First-principles data

Crystal; Method; Shortest interatomic distance across the interface [Å]
Fm-3m LaN(100) on P-43m Cu3TaSe4(100); r²SCAN+rVV10; 1.89